crystal	system	functional	remark	result
gaseous SbH2(NHMe)⁻	doublet, anion of: dihydrido(methylamido)antimony	ωB97X-D3(BJ)	the ion is at best metastable	net atomic charge of antimony in the Hirshfeld scheme -0.27 e; q_min (Hirshfeld, one terminal H on central Sb) -0.18 e; Hirshfeld charge of the most positive terminal H attached to the central Sb -0.11 e; Hirshfeld charge on the methylamido ligand -0.45 e; Hirshfeld atomic spin population of antimony 0.62; lowest Hirshfeld atomic spin population of any monatomic H ligand on the central Sb 0.02
gaseous Sb(SiMe3)2	name: bis(trimethylsilyl)antimony	ωB97X-D3(BJ)	-	net atomic charge of antimony in the Hirshfeld scheme -0.06 e; Hirshfeld charge on each trimethylsilyl ligand 0.03 e; Hirshfeld atomic spin population of antimony 0.84; Hirshfeld spin population on each trimethylsilyl ligand 0.08
gaseous Sb(SiMe3)⁺	doublet, rearranged, cation of: (trimethylsilyl)antimony	ωB97X-D3(BJ)	-	net atomic charge of antimony in the Hirshfeld scheme 0.39 e; Hirshfeld atomic spin population of antimony 0.88
gaseous Sb(CF3)2⁻	singlet, anion of: bis(trifluoromethyl)antimony	ωB97X-D3(BJ)	-	net atomic charge of antimony in the Hirshfeld scheme -0.30 e; Hirshfeld charge on each trifluoromethyl ligand -0.35 e
gaseous Sb(OEt)⁻	doublet, anion of: ethoxoantimony	ωB97X-D3(BJ)	-	net atomic charge of antimony in the Hirshfeld scheme -0.55 e; Hirshfeld partial charge of the ethoxo group -0.45 e; Hirshfeld atomic spin population of antimony 0.90; Hirshfeld spin population of the ethoxide ligand 0.10
gaseous SbHBr2⁻	doublet, anion of: dibromohydridoantimony	ωB97X-D3(BJ)	-	net atomic charge of antimony in the Hirshfeld scheme 0.06 e; net atomic charge of hydrogen in the Hirshfeld scheme -0.07 e; Hirshfeld charge q(Br) per atom -0.49 e; Hirshfeld atomic spin population of antimony 0.86; Hirshfeld atomic spin population of hydrogen 0.02; Hirshfeld spin population ρ_spin of each Br 0.06
gaseous SbHCl2⁻	doublet, anion of: dichlorohydridoantimony	ωB97X-D3(BJ)	-	net atomic charge of antimony in the Hirshfeld scheme 0.07 e; net atomic charge of hydrogen in the Hirshfeld scheme -0.08 e; Hirshfeld charge q(Cl) per atom -0.49 e; Hirshfeld atomic spin population of antimony 0.87; Hirshfeld atomic spin population of hydrogen 0.02; Hirshfeld spin population ρ_spin of each Cl 0.06
gaseous Sb(NMe2)⁻	doublet, anion of: (dimethylamido)antimony	ωB97X-D3(BJ)	-	net atomic charge of antimony in the Hirshfeld scheme -0.57 e; net charge on the dimethylamino ligand from Hirshfeld population analysis -0.43 e; Hirshfeld atomic spin population of antimony 0.86; Hirshfeld spin population on the dimethylamido ligand 0.14